Computed values

Crystal  Symmetry  System  Theory  Result
ErNbInC  P63mc  -  DFT (PBE)  DOS near EF (about ±0.2 eV) 0.937 states/eV per atom; electron spin polarization in an energy window around EF -47.18 %; highest spin magnetic moment among all atomic sites 2.671 Bohr magnetons
TiTaSi4  Amm2  -0.75% biaxial strain parallel to (001)  DFT (LDA)  DOS near EF (about ±0.2 eV) 0.415 states/eV per atom; E(ε) − E(0) 1.688 meV per atom; avg. in-plane stress (+ = tension) -2.686 GPa